Mo2Ni3Si (P63/mmc) was studied in r2SCAN (remark: the magnetic order is undecided), where its magnetization M equals 0.25 μB per atom. Sr3Ga3SbSi2O14 (P321) (start: r²SCAN) was studied in GW (G0W0 from r²SCAN), where its calculated band gap equals 6.54 eV. A calcium interstitial defect in In2Al4O9 (P-3c1) was studied in r2SCAN (remark: for that concentration alone, with the framework broken), where its Ca binding energy (one added atom) equals -1.65 eV. Within r2SCAN, the (10-10) surface of WC-type MoN (P-6m2) (remark: on the Mo side of (10−10), next to Mo) is found to have a CH4 dissociation barrier starting from the gas-phase molecule at the r2SCAN level of 0.70 eV, an E_ads(dissociated CH4, adjacent fragments, r2SCAN) of -0.27 eV and an E_TS(CH4 dissociation, r²SCAN) of 0.70 eV.